Computed values

## NiPt3O6 (Cmmm, #65)
r²SCAN+U results
net magnetic moment: 0.00 μB/atom

## YPt4In4 (P63/mmc, #194)
r2SCAN results
net magnetic moment: 0.00 μB/atom